{"formula": "low-cristobalite SiO₂(101) carrying 4.9 single (Q³) SiOH groups per 100 Å²", "case": "reaction Ga-O-H* + Ti(OMe)4 → Ga-O-Ti(OMe)3* + MeOH (next cycle's ligand exchange; following O-H* + GaMe3 → O-GaMe2* + CH4 and then O-GaMe2* + H2O → O-GaMe(OH)* + CH4 and then O-GaMe(OH)* + H2O → O-Ga(OH)2* + CH4; the grafted Ga is bonded to one O and one OH of the surface), 1.63 nm² cell", "xc": "r2SCAN+rVV10", "remark": "the reference surface relaxed to a lower form; the starting fragment isn't quite the equation's", "highest occupied level of the slab relative to the vacuum level after the reaction and removal of any gaseous product [eV]": -6.37, "post-reaction slab LUMO (vs. vacuum, any volatile product removed) [eV]": -2.24, "outward dipole of the supercell after the reaction and removal of any gaseous by-product, minus that of the pre-reaction surface [e Å]": 0.54}
{"formula": "β-Si3N4(0001) with 6.0 NH2 and 6.0 NH per nm²", "case": "etch step (*N)2(*NH)Si(NH2) + HF(g) + MeOH(g) → (*N)2(*NH)SiF + CH3OH(g) + NH3(g) (HF replacing NH2, with MeOH as the proton's relay), 1.50 nm² cell", "xc": "r2SCAN+rVV10", "remark": "not checked against measurements; a proton is already shared or passed in the adsorbed state; other bonds change too", "pre-reaction coadsorption energy of both molecules, negative when bound [eV]": -1.49}
{"formula": "a bilayer of PtSSe (S-Pt-Se from the bottom) on PtSSe (Se-Pt-S from the bottom) in AcB BaC stacking", "case": "sites lettered from the bottom, anions in capitals", "xc": "r2SCAN+rVV10", "remark": "not checked against measurements", "energy of this stacking minus that of AcB CbA stacking [meV per unit cell]": 87.45, "interlayer distance between facing atomic planes [Å]": 3.688}
{"formula": "amorphous indium gallium zinc oxide with an atomic ratio of In:Ga:Zn = 2:3:1", "case": "O atom (bonded to 3 Ga at 1.82 to 2.02 Å), defect-free, quenched sample 4", "xc": "r2SCAN with semicore states", "remark": "such values missed their lab check; a learned potential made the glass", "electric quadrupole coupling constant C_Q of the O-17 nucleus [MHz]": 3.87}